Relaxed structures from a DFT study of Ni at the Σ7 (321)[-111] symmetric tilt grain boundary in fcc Rh

They can include metastable forms and reference structures, such as a clean host or a free molecule. Learned potentials proposed many of the starting structures, and made any amorphous part.

A bicrystal and its third vector (NiRh143, net moment 1.8 μB), relaxed in r2SCAN:
144
Lattice="8.7772 -4.1051 0.0054 2.1943 8.2103 -0.0001 0.0135 -0.004 24.8347" pbc="T T T"
Rh 4.856 -0.432 0.525
Rh 2.663 3.672 0.525
Rh 9.247 3.672 0.526
Rh 2.853 1.184 0.847
Rh 7.242 5.29 0.846
Rh 9.436 1.185 0.852
Rh 9.314 -1.682 1.381
Rh 7.121 2.425 1.376
Rh 4.926 6.531 1.377
Rh 0.514 -0.156 1.905
Rh 7.096 -0.156 1.907
Rh 4.902 3.95 1.904
Rh 7.135 -2.777 2.427
Rh 4.941 1.329 2.428
Rh 2.747 5.435 2.429
Rh 4.926 -1.332 2.946
Rh 2.732 2.773 2.947
Rh 9.317 2.773 2.948
Rh 2.729 0.138 3.41
Rh 9.312 0.137 3.409
Rh 7.118 4.244 3.406
Rh 0.548 1.611 3.937
Rh 7.131 1.612 3.935
Rh 4.937 5.719 3.938
Rh 7.133 -1.029 4.445
Rh 4.938 3.077 4.441
Rh 2.745 7.18 4.45
Rh 4.939 0.432 4.968
Rh 2.745 4.537 4.967
Rh 9.327 4.538 4.968
Rh 4.939 -2.21 5.467
Rh 2.745 1.893 5.466
Rh 9.327 1.892 5.472
Rh 7.122 3.364 5.95
Rh 2.736 -0.736 5.96
Rh 9.319 -0.74 5.956
Rh 0.552 0.74 6.488
Rh 7.136 0.739 6.485
Rh 4.94 4.846 6.486
Rh 7.125 -1.894 6.968
Rh 4.931 2.212 6.971
Rh 2.736 6.313 6.978
Rh 4.937 -0.431 7.477
Rh 2.737 3.67 7.475
Rh 9.32 3.668 7.469
Rh 2.737 1.032 8.002
Rh 9.32 1.022 8.006
Rh 7.125 5.131 7.992
Rh 9.322 -1.608 8.508
Rh 7.129 2.49 8.499
Rh 4.931 6.594 8.507
Rh 0.56 -0.143 9.034
Rh 7.14 -0.141 9.042
Rh 4.943 3.967 9.034
Rh 7.14 -2.775 9.481
Rh 4.94 1.342 9.494
Rh 2.748 5.431 9.5
Rh 4.922 -1.336 10.015
Rh 2.736 2.788 10.024
Rh 9.326 2.767 10.007
Rh 2.775 0.147 10.526
Rh 7.168 4.256 10.52
Rh 9.375 0.153 10.557
Rh 0.552 1.674 11.041
Rh 7.133 1.69 11.06
Rh 4.928 5.762 11.059
Rh 7.017 -1.191 11.587
Rh 4.797 2.935 11.604
Rh 2.627 6.988 11.599
Rh 5.018 0.437 11.899
Ni 2.84 4.545 11.873
Rh 9.411 4.533 11.894
Rh 1.739 0.434 12.926
Rh 8.323 0.431 12.943
Rh 6.15 4.534 12.931
Rh 3.741 -1.2 13.248
Rh 1.593 2.959 13.199
Rh 8.143 2.909 13.264
Rh 6.063 -2.431 13.792
Rh 3.861 1.662 13.799
Rh 1.692 5.756 13.752
Rh 6.094 0.146 14.312
Rh 10.479 4.247 14.302
Rh 3.89 4.254 14.254
Rh 8.262 -1.342 14.819
Rh 6.051 2.769 14.827
Rh 3.854 6.871 14.817
Rh 1.676 1.329 15.335
Rh 6.063 5.428 15.35
Rh 8.265 1.321 15.358
Rh 3.874 -0.148 15.808
Rh 1.691 3.958 15.788
Rh 8.262 3.957 15.811
Rh 6.062 -1.62 16.337
Rh 3.863 2.488 16.334
Rh 10.444 2.481 16.331
Rh 8.251 -3.086 16.837
Rh 6.056 1.02 16.842
Rh 3.861 5.122 16.831
Rh 1.665 -0.441 17.358
Rh 8.251 -0.444 17.368
Rh 6.052 3.664 17.367
Rh 1.665 2.203 17.862
Rh 8.248 2.201 17.867
Rh 6.054 6.308 17.864
Rh 3.87 0.734 18.346
Rh 1.677 4.834 18.341
Rh 8.259 4.837 18.35
Rh 6.054 -0.748 18.887
Rh 3.857 3.358 18.885
Rh 10.441 3.354 18.884
Rh 8.258 -2.221 19.374
Rh 6.063 1.886 19.371
Rh 3.868 5.992 19.364
Rh 1.674 0.425 19.865
Rh 8.258 0.423 19.873
Rh 6.062 4.53 19.869
Rh 3.868 -1.034 20.392
Rh 1.673 3.069 20.393
Rh 8.256 3.069 20.394
Rh 6.06 -2.501 20.901
Rh 3.865 1.605 20.898
Rh 1.673 5.709 20.896
Rh 6.047 0.13 21.431
Rh 3.852 4.236 21.43
Rh 10.435 4.234 21.428
Rh 8.244 -1.34 21.893
Rh 6.049 2.766 21.889
Rh 3.855 6.871 21.886
Rh 1.675 1.322 22.407
Rh 8.259 1.322 22.413
Rh 6.064 5.428 22.41
Rh 3.831 -0.162 22.932
Rh 1.636 3.943 22.931
Rh 8.219 3.943 22.933
Rh 6.05 -1.687 23.461
Rh 3.854 2.418 23.46
Rh 10.437 2.418 23.463
Rh 8.364 -2.928 23.994
Rh 6.171 1.178 23.99
Rh 3.975 5.283 23.988
Rh 1.592 -0.441 24.31
Rh 8.177 -0.441 24.315
Rh 5.979 3.664 24.311
